Computed values

amorphous InGaZnO4 of low density (5.24 g/cm³), Zn atom (bonded to 4 O at 1.90 to 2.28 Å), defect-free, quenched sample 7 by r²SCAN with semicore states (remark: such values missed their lab check; a learned potential made the glass) → quadrupole coupling C_Q of ⁶⁷Zn 30.3 MHz